First-principles data

[rev-vdW-DF2] the reaction CH3OH* → CH3O* + H* on Ru(10-15) precovered with 0.6 cymene per nm², 1.69 nm² cell, cymene: p-cymene (remark: the search may have missed a lower arrangement of the layer): breaking O-H bond distance at the TS = 1.33 angstrom, magnitude of the imaginary vibrational wavenumber at the saddle point, slab kept rigid = 1279 cm-1, net Bader charge of the adsorbate at the transition state = -0.32 e, ZPE difference between transition state and initial state = -0.22 eV
[rev-vdW-DF2] the reaction CH2OH* → HCHO* + H* on Al/Ru-terminated RuAl(110): breaking O-H bond distance at the TS = 1.27 angstrom, magnitude of the imaginary vibrational wavenumber at the saddle point, slab kept rigid = 1216 cm-1, net Bader charge of the adsorbate at the transition state = -0.28 e, ZPE difference between transition state and initial state = -0.13 eV
[rev-vdW-DF2] the reaction H2O* + O* → 2 OH* on Al-terminated Ni2Al3(10-11): breaking O-H bond distance at the TS = 1.03 angstrom, length of the forming H-O bond in the transition state = 1.60 angstrom, magnitude of the imaginary vibrational wavenumber at the saddle point, slab kept rigid = 32 cm-1, net Bader charge of the adsorbate at the transition state = -1.79 e, ZPE difference between transition state and initial state = 0.01 eV
[rev-vdW-DF2] surface dissociation step COOH* + * → CO₂* + H* on Si/Ti-terminated Ti₅Si₃(0001) (remark: the program warned about an electronic state): breaking O-H bond distance at the TS = 1.27 angstrom, magnitude of the imaginary vibrational wavenumber at the saddle point, slab kept rigid = 1346 cm-1, net Bader charge of the adsorbate at the transition state = -1.12 e, ZPE difference between transition state and initial state = -0.16 eV
[rev-vdW-DF2] the reaction H2O2* → OOH* + H* on Ir(111) precovered with 7.8 CO per nm², 1.03 nm² cell (remark: the layer rearranges into a higher form than its reference, and a lower one may exist): breaking O-H bond distance at the TS = 1.42 angstrom, magnitude of the imaginary vibrational wavenumber at the saddle point, slab kept rigid = 952 cm-1, net Bader charge of the adsorbate at the transition state = -0.20 e, ZPE difference between transition state and initial state = -0.21 eV
[rev-vdW-DF2] bond cleavage in H₂O* to yield OH* and H* on Mo(110) with an acetylacetonate adlayer of 2.3 ligands nm⁻², 1.75 nm² cell, acac: acetylacetonate (remark: the layer has a lower arrangement that the search missed; the barrier may be too high, as the path starts above the reactants' lowest state): breaking O-H bond distance at the TS = 1.19 angstrom, magnitude of the imaginary vibrational wavenumber at the saddle point, slab kept rigid = 1163 cm-1, net Bader charge of the adsorbate at the transition state = -0.36 e, ZPE difference between transition state and initial state = -0.20 eV